| Compound | Space group | Case | Method | Remark | Result |
|---|---|---|---|---|---|
| Ti6O | P-31m | -1% uniaxial strain along [11-20] | GGA-PBEsol | without LO-TO splitting | highest-frequency Γ mode without LO–TO splitting 524 cm^-1 |
| scandium indium aluminum nitride Sc3In3Al2N8 | P2/m, No. 10 | [010] axis strained uniaxially by -1% | CAM-B3LYP | - | computed Eg^dir 6.359 eV |